Computed values

At the DFT (r2SCAN) level, BaBiLiSeSr [#186] shows a r2SCAN electronic dielectric constant of 7.11.
According to DFT (PBEsol), CNTi<sub>2</sub> [#166] has a heat of formation of -1.4 eV per atom.